* gas-phase dissociative electron attachment e⁻ + tBuNHNH2 → tBu⁻ + N2H3, parent molecule: tert-butylhydrazine: B2GP-PLYP-D3(BJ)//ωB97X-D3(BJ) (remark: not checked against measurements) thermochemical threshold energy at 0 K 2.79 eV
* dissociative electron capture by gaseous TaF₅(CO) to give TaF₄(CO) + F⁻: PBE0-D3(BJ)//ωB97X-D3(BJ) (remark: not checked against measurements) thermochemical threshold energy at 0 K 2.44 eV